Simulation summary

| Compound | Space group | Case | Method | Remark | Result |
|---|---|---|---|---|---|
| thermal ALD of Mo3Si on Si-terminated Mo3Si(110) from Mo(C6H6)2, then SiH4 | - | doses: 10 Pa for 2 s then 100 Pa for 10 s, with 5 s purges | a mean-field microkinetic model on r²SCAN+rVV10//rev-vdW-DF2 (worse than guessing on published processes) | this model missed its lab check; the model has no sink for the precursor's carbon, so any that stays limits growth; no growth of Mo3Si, with solid SiC favoured; that may be false, as this functional puts deposition too far uphill | net Mo gain per ALD cycle at a substrate temperature of 300 °C 0.00 atoms/nm²; net Si gain per ALD cycle at a substrate temperature of 300 °C 0.00 atoms/nm²; net Mo gain per ALD cycle at a substrate temperature of 400 °C 0.00 atoms/nm²; net Si gain per ALD cycle at a substrate temperature of 400 °C 0.00 atoms/nm² |
| reaction 3 Ir(C2H4)2Cp(g) + 1/2 Si2Cl6(g) + 3 H2(g) → Ir3Si(s) + 3 CpH(g) + 6 C2H4(g) + 3 HCl(g) | - | - | ωB97M(2) with measured sublimation enthalpies and rev-vdW-DF2's formation energy of the solid | the same calculation in ωB97M-V missed its lab check | change in enthalpy on reaction, ΔH, at 298 K 3.33 eV |
| the aqueous cleavage of the In-P bond of In(OH)2(H2O)-PH2 (a cluster model of InP) by OH⁻ | - | 3 further explicit waters, etchant at 1 mol/L, an alternative to the lowest path found, hydrolysis | ωB97M-V/SMD//B3LYP-D4 | this method missed its lab check; the metal has fewer neighbors than in many solids, so may react far more easily than its film; the metal may hold too few waters; ωB97M-V's barriers on metals are below measured ones | ΔG‡ at 25 °C (maximum rise in G from the reactants or any prior minimum) 118.6 kJ/mol |
| amorphous Si40O70 (SiOₓ, x = 1.75) | - | reaction Si-Si + HF → Si-F + H-Si of one molecule with one Si-Si bond, one scissile bond of 2.37 Å chosen for a low-energy transition state, 3 O and 1 Si around the attacked Si, 3 O and 1 Si around the leaving Si at 107°, 110° and 112° to the scissile bond | transition-state theory on r²SCAN+rVV10 | not checked against measurements; the glass is a bond-switching model; other bonds change too; the highest of 2 saddles; a higher saddle may lie on the way; no tunnelling or back reaction | base-10 logarithm of the ZPE-inclusive rate prefactor in s⁻¹ at 25 °C 14.0; log10 of the first-order rate constant in s⁻¹ at 400 °C for a molecule adjacent to the bond 1.8; log10 of the number of reactions per bond per second at 400 °C when equilibrated with the gas at 1 bar -1.4; base-10 logarithm of the ZPE-inclusive rate prefactor in s⁻¹ at 400 °C 13.1; log10 of the first-order rate constant in s⁻¹ at 900 °C for a molecule adjacent to the bond 6.4; log10 of the number of reactions per bond per second at 900 °C when equilibrated with the gas at 1 bar 1.7 |
| 4H-CSi | - | nearest-neighbor C_i–P_C pair, 4H polytype, charge +1, C1 symmetry, local vibrational mode: the highest of 2, mainly a stretch of C-C | RPBE at r²SCAN's lattice | - | harmonic wavenumber 1175 1/cm |
| theta-Al2O3 | - | nearest-neighbor V_Al–N_O pair, most stable geometry for each charge state | DD-r²SCAN | the supercell may bias an open shell's anisotropy; not checked against measurements | strain derivative of the defect formation energy, dE_f/dε, for biaxial tension in the (001) plane, q = +1, E_F at the VBM 104 meV/%; first derivative of the defect formation energy with respect to tensile strain, [100] uniaxial stress, q = +1, Fermi level pinned at the top of the valence band 44 meV/% |
| gas-phase ion-pair formation e⁻ + HfCpCl → HfCp⁺ + Cl⁻ + e⁻ | - | - | r²SCAN-D4//ωB97X-D3(BJ) | not checked against measurements; a ground state's spin is unsure | thermochemical threshold at 0 K 7.90 eV |
| gas-phase DI process e⁻ + AlF3(C2H4) → 2e⁻ + AlF3⁺ + C2H4 | - | - | r²SCAN-D4//ωB97X-D3(BJ) | not checked against measurements | thermochemical threshold at 0 K 14.52 eV |
| RhCp(CO)2 adsorbed on Rh(111) precovered with 5.7 NH per nm² | - | slab area 1.57 × 10⁻¹⁴ cm² per cell | r²SCAN+rVV10//rev-vdW-DF2 | the same calculation in rev-vdW-DF2 missed its lab check on clean surfaces; the slab's lower magnetic state isn't used | E_ads (negative if bound) -2.93 eV |
| HfO2 | Pca21 | vacancy of O, charge +1, spin 1/2, on the O site with 3 Hf at a mean 2.10 Å, about C1 symmetry, nucleus: O with 4 Hf at 2.12 to 2.29 Å, 2.12 Å from the atom with the most spin | DFT-HSE06 | the electron may be partly the host's own | ¹⁷O principal hyperfine coupling constant (smallest in magnitude) -10.1 MHz; ¹⁷O A-tensor eigenvalue of intermediate magnitude -10.2 MHz; principal component of A(¹⁷O) with the largest absolute value -16.0 MHz; core-polarisation term of the isotropic ¹⁷O HFCC 1.35 MHz |
| dissociation of adsorbed Al(CH3)Cl2 into Al(CH3)Cl* and Cl* on Al-terminated RuAl(100) | - | - | harmonic transition-state theory on rev-vdW-DF2 | this method missed its lab check on barriers | log10 k_fwd (s⁻¹) at 200 °C 7.6; log10 k_fwd (s⁻¹) at 300 °C 8.6; log10 k_fwd (s⁻¹) at 400 °C 9.3; log10(k_rev/s⁻¹) at 300 °C, per site at unit coverages 11.7; log10 of the reaction probability per gas-surface collision at 300 °C 0.0 |
| one added water molecule (whole or as two hydroxyls) in amorphous In-Ga-Zn oxide (In:Ga:Zn = 5:1:3) | - | at a site beside a void where it rests at charge 0 as two hydroxyls, with O bonded to Zn at 2.03 Å, In at 2.22 Å, In at 2.31 Å, and O bonded to In at 2.13 Å, In at 2.16 Å, In at 2.43 Å, Fermi level at the conduction band minimum, against water vapour | DD-PBE0 | a learned potential made the glass; not checked against measurements, and a related check on crystals missed; without dispersion; one site in one model | ΔE_f (charge 0) -1.32 eV |
| C-type O3Y2 | - | Ir_Y defect, site 8a, first coordination shell 6 × O, average site–O distance 2.28 Å | DFT-HSE06 | - | nearest-neighbour Ir–O distance, charge state -1 2.18 angstrom; magnitude of the Ir displacement from its lattice site for defect charge -1 0.00 angstrom; nearest-neighbour Ir–O distance, charge state -2 2.17 angstrom; magnitude of the Ir displacement from its lattice site for defect charge -2 0.17 angstrom |
| α-cristobalite SiO2(101) with 4.9 single silanols per nm² | - | C atom (bonded to 2 H, C and Al; one of 3 alike) of intact adsorbed AlEt3, coverage 0.61 per nm² | r²SCAN+rVV10 | - | d_C-H 1.10 angstrom; d(C–C) 1.54 angstrom; d_C-Al 1.98 angstrom; Δz above the uppermost heavy atom of the adsorbate-free surface 2.7 angstrom |
| gas-phase reaction BH2(NH2) → BH2 + NH2 | - | - | PBE0-D3(BJ) | not checked against measurements | bond strength as the dissociation enthalpy at T = 298 K 584.8 kJ/mol; entropy of reaction, ΔS_rxn (T = 298 K, P = 1 bar) 160 J/(mol K) |
| beta-N4Si3 | P6_3/m, #176 | Se_N defect, 1 × 10²⁰ cm⁻³ defects of charge +1 at the N(2c) site on the C_3 axis, excluding scattering by free carriers | HSE06 (partly with r²SCAN force constants) + T-matrix and Boltzmann transport | the same calculation in r2SCAN missed its lab check on dopants that give free carriers; this method makes the pure crystal's conductivity far too high | average defect scattering rate of 2 THz phonons from mass contrast alone 0.84 ns⁻¹; average defect scattering rate of 3 THz phonons from mass contrast alone 7.3 ns⁻¹; average defect scattering rate of 4 THz phonons from mass contrast alone 29 ns⁻¹; average defect scattering rate of 6 THz phonons from mass contrast alone 130 ns⁻¹; average defect scattering rate of 8 THz phonons from mass contrast alone 73 ns⁻¹; average defect scattering rate of 12 THz phonons from mass contrast alone 48 ns⁻¹ |
| clean Ru(0001) surface | - | bis(ethylcyclopentadienyl)ruthenium adsorbed on a full inhibitor layer of ethanol (bound by EtOH → C2H5O* + ½ H2; 5.7 per nm²), less one molecule per cell,, 1.57 nm² of surface per supercell | transition-state theory on optB88-vdW//r²SCAN+rVV10 | not checked against measurements; with estimated vibrations | k_B T² d ln k_des/dT for molecular desorption at 250 °C 0.76 eV; common logarithm of k_des in s⁻¹ for the molecularly adsorbed species leaving intact at 150 °C 9.1; common logarithm of k_des in s⁻¹ for the molecularly adsorbed species leaving intact at 250 °C 10.9; common logarithm of k_des in s⁻¹ for the molecularly adsorbed species leaving intact at 350 °C 12.1 |
| the gas-phase dissociation c-C3F6O⁺ (rearranged) → C3F5O⁺ (SMILES FC(F)(F)[C]1OC1(F)F) (rearranged) + F | - | parent molecule: hexafluoropropylene oxide | ωB97M-V//ωB97X-D3(BJ) | not checked against measurements | fragmentation energy at 0 K 2.72 eV |
| fluorinated β-Ga2O3(010), θ(F) = 11.6 nm⁻² | - | ligand transfer F* + CCl4 → Cl* + CFCl3, which hands Cl to a top Ga atom (originally bonded to 3 F and 2 O), periodic surface cell, 1.37 nm² in area | HSE06-D3(BJ)//r²SCAN+rVV10 | not checked against measurements; includes a rearrangement after desorption; the ligand ends on another atom; the surface is metastable, as it has a lower form | desorption energy of the gaseous reaction product -0.07 eV |
| reaction TaCl5* + SiH3* → TaCl4* + SiH3Cl* on the Si-terminated TaSi2(10-12) surface | - | - | r²SCAN+rVV10//rev-vdW-DF2 | this method puts whole depositions too far uphill | ΔE_r (each adsorbed species calculated separately) 0.11 eV |
| initially bare MgO(100), after replacing 2.8 O per nm² by 2 F each | - | 1.41 nm² cell | HSE06//r²SCAN+rVV10 | a rebuilt layer, which a real surface needn't reach | E_v of the slab's upper half relative to E_vac -7.13 eV; CBM of the slab's upper half vs. vacuum -1.45 eV |
| gaseous ZnEtCl⁻ | - | doublet, anion of: chloro(ethyl)zinc | ωB97X-D3(BJ) | - | Hirshfeld atomic charge of Zn -0.04 e; charge on the ethyl moiety from Hirshfeld population analysis -0.43 e; Hirshfeld atomic charge of Cl -0.53 e; spin population (Hirshfeld) of the zinc atom 0.76; Hirshfeld spin population on the ethyl ligand 0.18; spin population (Hirshfeld) of the chlorine atom 0.07 |
| atomic carbon occupying a subsurface interstice of the stepped Mo(321) facet | - | 1.8 C/nm², most stable site at a depth of 2.15–4.3 Å | RPBE on rescaled rev-vdW-DF2 geometries | the same calculation in rev-vdW-DF2 missed its lab check on pure metals | C absorption energy relative to CH4(g) − 2 H2(g) (negative if exothermic) 2.59 eV; ΔE relative to on-surface C 1.24 eV |
| TiNI2 adsorbed on the N/Ti termination of TiN(100) | - | - | optB88-vdW//rev-vdW-DF2 | the same calculation in rev-vdW-DF2 missed its lab check | formation energy relative to Ti(s), HI(g), NH3(g) and H2(g) -5.02 eV |